First-principles data

Q: What does DFT (r2SCAN) give for Sc$_2$Cu$_3$Au intermetallic (space group P4mm)?
A: The real part of the dielectric function at 633 nm is 8.2 and the imaginary part of the dielectric function at 633 nm is 15.